{"formula": "BeB2O4", "sg": "Pc", "case": "gap: HSE06, wavelength: 589, thickness: 500", "xc": "r2SCAN with independent particles and HSE06's gap", "spread of the onset of absorption between polarisations [eV]": 0.20, "absorption coefficient at 589 nm [per μm]": 0.00, "limiting solar efficiency of a film 500 nm thick [%]": 0.0, "electronic permittivity by independent particles": 2.81, "Abbe number": 122.8}
{"formula": "monoclinic Cs5GeO3N2H3", "sg": "#12", "case": "gap: HSE06, wavelength: 589, thickness: 500", "xc": "r2SCAN with independent particles and HSE06's gap", "spread of the onset of absorption between polarisations [eV]": 0.57, "absorption coefficient at 589 nm [per μm]": 0.00, "limiting solar efficiency of a film 500 nm thick [%]": 0.7, "electronic permittivity by independent particles": 3.06, "Abbe number": 27.5}
{"formula": "Sr2BiFeO6", "sg": "P21/c", "case": "gap: own, wavelength: 589, thickness: 500", "xc": "r2SCAN+U with independent particles and r2SCAN+U's gap", "spread of the onset of absorption between polarisations [eV]": 0.24, "absorption coefficient at 589 nm [per μm]": 4.22, "limiting solar efficiency of a film 500 nm thick [%]": 16.8, "electronic permittivity by independent particles": 5.84}
{"formula": "trigonal AlScZnMgS5", "sg": "#156", "case": "gap: HSE06, wavelength: 589, thickness: 500", "xc": "r2SCAN with independent particles and HSE06's gap", "spread of the onset of absorption between polarisations [eV]": 0.04, "absorption coefficient at 589 nm [per μm]": 0.13, "limiting solar efficiency of a film 500 nm thick [%]": 6.6, "electronic permittivity by independent particles": 5.52}